Simulation summary

* OH-terminated α-cristobalite SiO2(101) with 4.9 single Si-OH groups per nm², band of the O-H stretch of hydrogen-bonded OH bonded to Si (one mode per cell) at the reacting site after the step Zr-O-H* + HfCl4 → Zr-O-HfCl3* + HCl (earlier: ZrCl4 binds at O-H and loses Cl as HCl, then H2O replaces the grafted group's Cl with OH, releasing HCl (three times)), 1.6 nm² per periodic cell: rev-vdW-DF2 (remark: such values missed their lab check in r2SCAN+rVV10; the product may have lower forms) harmonic wavenumber 3402 cm-1